When a Ga atom (bonded to 5 O; 3.36 Å from the defect) at an O vacancy holding one H (charge +1; as H on metal; the missing O was bonded to 3 In; nearest metals In at 2.1 Å, In at 2.1 Å, In at 2.2 Å, Zn at 2.9 Å and Ga at 3.4 Å) in amorphous InGaZnO4 (cooled at 3 K/ps) is calculated with HSE06 on r²SCAN geometries (remark: such values missed their lab check; a learned potential made the glass), the ⁷¹Ga quadrupolar coupling constant C_Q is -22.1 MHz.